Br5Cs3I2Sn2 (I4/mmm) was studied in r²SCAN+rVV10, where its average volume per atom equals 42.0 Å³ per atom. S2SnZn (P3m1) was studied in r²SCAN+rVV10, where its average volume per atom equals 22.8 Å³ per atom.